DFT results

Compound; Case; Method; min. d(Cr-N) to the dissociating ligand, reactant structure [Å]; Longest Cr-N contact to the leaving ligand before dissociation, in the reactant [Å]; Total WMBO to the leaving ligand; Bader charge of the leaving ligand in the reactant [e]; non-ZPE-corrected dissociation energy to fragments in their unrelaxed geometries [kJ mol⁻¹]
the gas-phase reaction Cr(iPr-amd)3 → Cr(iPr-amd)2 + iPr-amd; iPr-amd: N,N'-diisopropylacetamidinato; PBE0-D3(BJ); 2.069; 2.077; 0.80; -0.60; 428